First-principles data

| compound | space group | case | theory | remark | result | expt. |
|---|---|---|---|---|---|---|
| Ba4Ag3Mn2O4S4 | Ibam, no. 72 | - | PBEsol+DMFT at 600 K | - | resistivity's change with a tenth of the assumed scattering rate 7 %; paramagnet's electronic thermal conductivity at 600 K by DMFT 0.7 W/(m K); paramagnet's power factor at 600 K by DMFT 0.0 μW/(cm K²) | - |
| Te2Se | P63mc | - | rev-vdW-DF2 | - | energy of formation 0.0 eV/atom | - |
| SiSe2 | P42/nmc, no. 137 | - | r²SCAN+rVV10 | - | density 4.21 g/cm³; energy above competing phases 55 meV/atom; cohesive energy 3.86 eV/atom | SiSe2 (Ibam): density 3.65 g/cm³; SiSe2 (phase not stated): cohesive energy 3.61 eV per atom (heats of formation) |
| Ba2OTe | P4/nmm | - | a photodiode's simulation (drift-diffusion, with HSE06's gap and AMSET on r²SCAN's bands) | - | photodiode bandwidth 8.27 GHz; bandwidth-efficiency product 7.04 GHz; saturation current density 3679.8 A/cm²; quantum efficiency at 405 nm 85 % | - |
| HfZr2N3 | P-3m1 | spin-orbit: if heavy | the Boltzmann equation for a metal (on r²SCAN's electron-phonon coupling, with PBEsol's spin-orbit correction) | - | phonon-limited resistivity at 300 K 17.49 μΩ cm; phonon-limited resistivity at 300 K along the best direction in r2SCAN, with any correction for spin-orbit coupling 17.09 μΩ cm; ratio of the highest to the lowest resistivity by direction in r2SCAN, with any correction for spin-orbit coupling 1.07; mean free path of electrons at 300 K in r2SCAN, with any correction for spin-orbit coupling 4.5 nm; Drude lifetime of the electrons at 300 K in r2SCAN, with any correction for spin-orbit coupling 4.3 fs; resistivity at 300 K of a square wire 8 nm wide in r2SCAN, with any correction for spin-orbit coupling 25.9 μΩ cm | - |
| kesterite Cu2MgSnS4 | - | - | r²SCAN+rVV10 | - | energy of formation -0.7 eV/atom | - |
| (010) PbRhTe surface | P21/c, no. 14 | - | r²SCAN | - | surface energy 0.8 J/m2 | - |
| MnGa2Se4 | I-42m, no. 121 | - | r²SCAN | - | density 4.85 g/cm³; energy above competing phases 13 meV/atom; cohesive energy 3.49 eV/atom | - |
| B2 OsAl | - | - | the Boltzmann equation for a metal (on r²SCAN's electron-phonon coupling, with PBEsol's spin-orbit correction) | - | mean free path of electrons at 300 K in r2SCAN, with any correction for spin-orbit coupling 8.0 nm; phonon-limited resistivity at 300 K in r2SCAN, with any correction for spin-orbit coupling 8.09 μΩ cm; resistivity at 300 K of a square wire 8 nm wide in r2SCAN, with any correction for spin-orbit coupling 14.7 μΩ cm; Drude lifetime of the electrons at 300 K in r2SCAN, with any correction for spin-orbit coupling 9.8 fs; ratio of the highest to the lowest resistivity by direction in r2SCAN, with any correction for spin-orbit coupling 1.00; phonon-limited resistivity at 300 K along the best direction in r2SCAN, with any correction for spin-orbit coupling 8.09 μΩ cm | - |
| MnFeB2 | Amm2, no. 38 | - | r²SCAN+DMFT at 600 K with a fixed double counting, paramagnetic, with an assumed rate for phonons | - | paramagnet's resistivity at 600 K by DMFT 88 μΩ cm | - |
| V2Si2O7 | P-1, no. 2 | - | Boltzmann equation in r²SCAN+U | without scattering by spins | ratio of the lattice thermal conductivity in r2SCAN+U at 300 K in the best direction to that in the worst 1.04; lattice thermal conductivity in r2SCAN+U at 300 K in the worst direction 7.25 W/(m K); mean lattice thermal conductivity at 300 K by the Boltzmann equation in r2SCAN+U 7.40 W/(m K) | - |
| (010) Cu2ZnSiTeSe3 surface | Cm, no. 8 | - | r²SCAN | - | surface energy 0.5 J/m2 | - |